First-principles data

EAM (force field) predicts that CoFe2Pd (#63) has a V/N of 12.2 Å^3/atom. PBEsol+D3 gives Al2AsBi (#156) a formation energy from the elements of -0.09 eV per atom. HSEsol predicts that Cr2MnO4 (#109) (+3% biaxial strain in the (100) plane) has a net magnetic moment μ of 0.00 μ_B/atom. In experiments on unstrained Cr2MnO4 (Fd-3m), the saturation moment per atom is 0.176 μB. PBE+U predicts that MnO4PtRb3 (#63) has a V/N of 20.3 Å^3/atom. PET-MAD-S 1.6 (machine-learned potential) gives F6NaRbTi (#216) an incompressibility of 35 GPa. GGA-PBEsol predicts that AlIn3N4 (#8) (+1.5% biaxial strain in the (001) plane) has an electron band mass of 0.06 m0. GGA-PBE gives MoN2W (#156) an a-axis lattice constant of 2.857 Å, a c-axis lattice parameter of 22.95 Å, a mass density of 12.60 g/cc, a mean nearest-neighbor separation of 2.178 Å, a smallest first-neighbour distance of nitrogen of 2.170 Å and a distance from nitrogen to the furthest atom in its first coordination sphere of 2.202 Å. GGA-PBEsol predicts that AgAuCu2 (#156) (on the lattice of AgCu2In) (remark: doubtful) has a N(E) within ~0.2 eV of EF of 0.294 states/eV per atom. MACE-MPA-0 (machine-learned potential) gives AlN8Sc7 (#12) a formation energy from the elements of -1.83 eV per atom. PBE+D3(BJ) gives AuGaSeTe (P-6m2) (on the lattice of InGaSeTe) a N(E) within ~0.2 eV of EF of 0.371 states/eV per atom. PET-OMat-S (machine-learned potential) gives N3Ta2V (#174) an incompressibility of 282 GPa. GGA-PBE gives Co3Fe (Pm-3m) a V/N of 11.1 Å^3/atom.